Simulation summary

[G₀W₀@HSE06] Ag2SnTe4Zn [I-4], start: HSE06, carriers: electrons: electron mass by G0W0, in the lightest direction = 0.10 mₑ, electron mass by G0W0, in the heaviest direction = 0.11 mₑ, assured density-of-states mass of the electrons by G0W0 = 0.10 mₑ, complexity factor of the electrons by G0W0 = 0.9, assured complexity factor of the electrons by G0W0 = 0.9
[G₀W₀@r2SCAN] barium yttrium oxide (BaY2O4) [Pnma], start: r²SCAN, carriers: electrons: electron mass by G0W0, in the lightest direction = 0.38 mₑ, electron mass by G0W0, in the heaviest direction = 1.14 mₑ, assured density-of-states mass of the electrons by G0W0 = 0.71 mₑ, complexity factor of the electrons by G0W0 = 1.2, assured complexity factor of the electrons by G0W0 = 1.2
[G₀W₀@r2SCAN] Cd4Se3Te [I-42m], start: r²SCAN, carriers: electrons: electron mass by G0W0, in the lightest direction = 0.11 mₑ, electron mass by G0W0, in the heaviest direction = 0.11 mₑ, assured density-of-states mass of the electrons by G0W0 = 0.11 mₑ, complexity factor of the electrons by G0W0 = 0.9, assured complexity factor of the electrons by G0W0 = 0.9